Calculated properties

When NiRhIrPt (space group P4mm) is calculated with r2SCAN (remark: With all its spins parallel, the crystal lies 2.6 meV per spin above this order in r2SCAN, which is far less than in the model. So its spins don't follow the model, and none of these values can be relied on), the mean Ni spin moment together with the spin it induces in its surroundings is 0.81 μ_B and the mean Rh spin moment together with the spin it induces in its surroundings is 0.33 μ_B.
We ran r2SCAN+U on monoclinic MnSe<sub>2</sub>O<sub>5</sub> (space group C2/c, monoclinic) and found that its mean Mn spin moment together with the spin it induces in its surroundings is 5 μ_B.
When tetragonal Sr<sub>2</sub>FeTcO<sub>6</sub> (space group I4/m, tetragonal) is calculated with r2SCAN, the mean Fe spin moment together with the spin it induces in its surroundings is 2.99 μ_B.
We ran r2SCAN on pyrochlore Lu<sub>2</sub>Ru<sub>2</sub>O<sub>7</sub> and found that its mean Ru spin moment together with the spin it induces in its surroundings is 1.87 μ_B.
We ran r2SCAN+U on tetragonal EuRhAl<sub>4</sub>Si<sub>2</sub> (space group P4/mmm, tetragonal) and found that its mean Eu spin moment together with the spin it induces in its surroundings is 7.01 μ_B.
When rhombohedral Mg<sub>2</sub>ScCr<sub>3</sub>S<sub>8</sub> (space group R-3m, rhombohedral) is calculated with r2SCAN, the mean Cr spin moment together with the spin it induces in its surroundings is 3 μ_B.
When rhombohedral Ba<sub>2</sub>La<sub>2</sub>CoTe<sub>2</sub>O<sub>12</sub> (space group R-3, rhombohedral) is calculated with r2SCAN+U, the mean Co spin moment together with the spin it induces in its surroundings is 3 μ_B.
We ran r2SCAN on monoclinic RbBiMnTe<sub>3</sub> (space group P2<sub>1</sub>/m, monoclinic) and found that its mean Mn spin moment together with the spin it induces in its surroundings is 4.85 μ_B.